Computed values

Compound	Space group	System	Theory	Remark	Result
fluorinated wurtzite ZnO(0001), with 5.6 bridging F per nm²	-	surface Zn atom (bonded to 3 O, and to Cl of the adsorbate; 1.1 Å below the adsorbate-free surface's top heavy atom; one of 3 alike) beside reacted SiMe3Cl (split into C3H9FSi (with F from the slab, with no bond to the surface) and Cl (on Zn)), θ = 0.92 nm⁻²	r²SCAN on r²SCAN+rVV10 geometries	the slab has an unscreened polarization field; other products may be lower	Q_Bader of Zn (ground state) 1.32 e; Bader charge on Zn in the core-hole state, including the charge of the hole 1.88 e; spread of initial-state Zn 2p3/2 binding-energy shifts over like sites (maximum minus minimum) 0.09 eV
Ta	P42/mnm	Zn on Ta's site, the lowest of the inequivalent sites	DFT-r2SCAN	-	partial charge on zinc from Bader analysis -0.77 e; local magnetic moment on Zn 0 μB; Ω_rel -5.8 Å3; nearest Zn–Ta separation 2.71 Å
α-cristobalite SiO2(101) with 4.9 single silanols per nm²	-	Zn atom (bonded to 2 O of the surface) of the adsorbed product of the step O-ZnCl* + H → O-Zn* + HCl (earlier: ZnCl2 binds at O-H and loses Cl as HCl), coverage 0.61 per nm²	r²SCAN on r²SCAN+rVV10 geometries	the product may have lower forms	Q_Bader of Zn (ground state) 0.71 e; Bader charge on Zn in the core-hole state, including the charge of the hole 1.37 e; ground-state spin moment on the zinc atom 0.33 μB; Zn local spin moment in the core-ionized state 0.37 μB; ΔN_Bader of the adsorbate (core-hole state minus ground state, overestimates charge transfer) 0.34
an extra Zn atom in amorphous Ga2O3	-	charge +2, mean over cells' lowest sites	DFT-r2SCAN	a learned potential made the glass	Bader partial charge of zinc 1.33 e; net spin moment 0.0 μB